Computed values

At the DFT-HSE06 level, the Au2TlRbI4(001) surface in I222, #23 (8.7 Å film) shows a theoretical electronic band gap of 3.86 eV. At the vdW-DF-cx level, a neutral Al-on-Au antisite (9-fold site) in Sr2Au2Al in C2/m (30-atom cell, from the pure elements) (remark: doubtful: it includes the strain energy of another functional's geometry) shows a defect formation energy of 0.91 eV. According to N12, F substituting for O (5-fold site) in Sr2CrNbO6 in C2/m (1 in 18) (remark: not the ground state; doubtful: it includes the strain energy of another functional's geometry) has a substitutional energy of -0.11 eV. According to DFT-PBEsol, InAu2Mg3 in Pmc21, #26 has a density of states within about 0.4 eV of the Fermi energy of 0.293 states/eV per atom. At the DFT (LDA) level, the V-phase AlSc2Si2(100) surface (19.6 Å film) shows a workfunction of 3.75 eV. According to BEEF-vdW, Pb substituting for Si (site 5 of 8) in Si8Ge3Sn5 in P1 (1 in 16) (remark: doubtful: it includes the strain energy of another functional's geometry) has a substitutional energy of 1.04 eV. At the DFT-r2SCAN level, a neutral Ag vacancy in BaMgAg in I4/mmm (30-atom cell) shows a mean outward displacement of first-shell atoms from the defect site of 0.031 Å and a largest atomic shift in the host crystal of 0.130 Å. According to DFT-PBEsol, the Mo6Nb5Ta(001) surface in Immm, #71 (20.3 Å film) has a surface energy of 2.85 J/m2. At the DFT-HSE06 level, a neutral O vacancy in BaIrPtO6 in P312 (27-atom cell) shows a theoretical largest energy gap near the Fermi level of 0.892 eV, a theoretical ε(lowest unoccupied) − ε(highest occupied) of 0.892 eV, a net μ_spin per cell of 5 μB and a maximum site-projected spin moment of 1.437 μB. At the DFT (LDA) level, Sn4Ge4SeSTe6 in Pm shows an enthalpy of formation of -0.23 eV atom⁻¹. According to DFT-r2SCAN, a two-dimensional structure of SiSbSe3 has a unit-cell parameter a of 6.725 Å and a thickness between the outermost atoms of 3.677 Å. According to TASK, neutral Sn on the Ge site (SnGe) in ordered Sn0.5Ge0.5Se2 in P-42c, #112 (24-atom cell) has a theoretical largest energy gap near the Fermi level of 1.634 eV and a theoretical ε(lowest unoccupied) − ε(highest occupied) of 1.634 eV. According to DFT-HSE06, the Al2In2N3P(11-20) surface in P3m1, #156 (8.5 Å film) has an ionisation energy of 4.90 eV. According to r2SCAN+SOC, the NbZr2(001) surface in P4/nmm, #129 (11.3 Å film) has a density of states within about 0.2 eV of the Fermi energy of 1.428 states/eV per atom. According to DFT-PBEsol, the (110) surface of CaLaNiCu in Amm2 (4.3 Å film) has a surface energy of 0.92 J/m2. At the DFT-HSE06 level, a neutral missing I atom (VI) (site 3 of 4) in FeRb2I4 in P21, #4 (28-atom cell) shows a net μ_spin per cell of 15 μB and a maximum site-projected spin moment of 3.571 μB.